Compound & Case & Theory & Remark & Result \\
\hline
Hf$_{0.5}$Zr$_{0.5}$O$_2$ on Si(001) with an interfacial SiO$_2$ layer & O atom (bonded to 2 Si at 1.62 to 1.64 Å with an angle of 142°; 2.6 Å into the amorphous SiO2 from the Si/SiO2 interface at the channel's lower face) in a stack & HSE06 ΔSCF & atoms' shifts narrowly missed their lab check; one small model of the interface & O 1s CLS (ref. mean BE inside a-SiO$_2$ on the upper channel surface) -0.31 eV \\
monoclinic ZrO$_2$ & N$_{\mathrm{i}}$, charge -1, on the O site with 3 Zr at 2.05 to 2.16 Å, atom: O with 1 N at 1.49 Å and 3 Zr at 2.21 to 2.28 Å, 1.5 Å from the defect & HSE06 ΔSCF on r²SCAN geometries & such values missed their lab check & ΔE$_B$(O 1s) relative to the same site in the perfect lattice 1.41 eV; O 1s XPS chemical shift vs. the mean of all oxygen sites in the defect-free crystal 1.16 eV \\
amorphous indium gallium zinc oxide with an atomic ratio of In:Ga:Zn = 2:2:1 & O atom (of a hydroxyl; neighbours Zn at 1.99 Å (which has 4 O), In at 2.15 Å (6 O); H at 0.986 Å; 0.99 Å from the defect) at interstitial H (charge +1; as a hydroxyl; nearest metals Zn at 2.3 Å, Zn at 2.5 Å, In at 2.7 Å, Ga at 2.9 Å and Ga at 3.0 Å) & HSE06 ΔSCF on r²SCAN geometries & a learned potential made the glass; includes a lasting rearrangement of the glass; without the cell's charged background, about 0.2 eV higher per unit of positive charge & ΔBE(O 1s) relative to the O mean in the defect-free film 0.67 eV \\
amorphous HfO2 on monolayer MoS2 & O atom (bonded to 2 Hf at 1.89 to 2.07 Å with an angle of 144°; 0.0 Å from the defect's centre; 2.0 Å into the amorphous HfO2 from the interface) at an O dangling bond (backed by one Hf) (charge -1; 2.0 Å into the amorphous HfO2 from the interface) in a stack & HSE06 ΔSCF on HSE06+D3(BJ) geometries & atoms' shifts narrowly missed their lab check; one small model of the interface & O 1s binding energy shift with respect to the same atom without the defect -1.55 eV \\